DFT results

Within DD-PBE0 on HSE06 geometries, a platinum interstitial defect in quartz (SiO<sub>2</sub>) in P3<sub>2</sub>21 (spin-1/2 center with charge -1 and roughly C1 symmetry) (remark: this charge is never the stable one) is found to have a spin population summed over all O atoms of 0.37 electrons, a spin population summed over all Pt atoms of 0.55 electrons and a spin population summed over all Si atoms of 0.08 electrons.
Ti on Zr's site in monoclinic ZrO2 in P21/c (charge +1, spin 1/2, about C1 symmetry) was studied in DD-PBE0 on HSE06 geometries (remark: a lower, rearranged state exists), where its spin population summed over all O atoms equals 1.06 electrons, its spin population summed over all Ti atoms equals -0.03 electrons and its spin population summed over all Zr atoms equals -0.03 electrons.
Within r2SCAN on HSE06 geometries, interstitial O in rutile SnO2 in P42/mnm (charge +1, spin 1/2, about C1 symmetry) is found to have a spin population summed over all O atoms of 1.00 electrons and a spin population summed over all Sn atoms of 0.00 electrons.
A substitutional platinum impurity at the zinc site in ZnO (defect charge +2, total spin 1, approximate point group C3v) was studied in PBEsol on HSE06 geometries (remark: the ground state is unsure), where its spin population summed over all O atoms equals 0.94 electrons, its spin population summed over all Pt atoms equals 0.94 electrons and its spin population summed over all Zn atoms equals 0.12 electrons.
Within DD-PBE0 on HSE06 geometries, a vacant oxygen site in ZrSiO<sub>4</sub> in I4<sub>1</sub>/amd (net charge -1, electron spin 1/2, roughly Cs local symmetry) is found to have a spin population summed over all O atoms of 0.22 electrons, a spin population summed over all Si atoms of 0.04 electrons and a spin population summed over all Zr atoms of 0.74 electrons.
Zn on Si's site next to interstitial O in diamond cubic Si in Fd-3m (charge -1, spin 1/2, about Cs symmetry) was studied in HSE06, where its spin population summed over all O atoms equals 0.05 electrons, its spin population summed over all Si atoms equals 0.81 electrons and its spin population summed over all Zn atoms equals 0.14 electrons.
Within r2SCAN on HSE06 geometries, a substitutional tin impurity at the titanium site in anatase (TiO<sub>2</sub>) (+1 charge state, S = 1/2, near-C2v symmetry) is found to have a spin population summed over all O atoms of 1.07 electrons, a spin population summed over all Sn atoms of -0.01 electrons and a spin population summed over all Ti atoms of -0.06 electrons.
Within HSE06, a vacant yttrium site in cubic Y<sub>2</sub>O<sub>3</sub> (-2 charge state, spin-1/2, at the Y site with 6 O neighbors at an average distance of 2.28 Å, near-C1 symmetry) (remark: this charge is never the stable one) is found to have a spin population summed over all O atoms of 1.02 electrons and a spin population summed over all Y atoms of -0.02 electrons.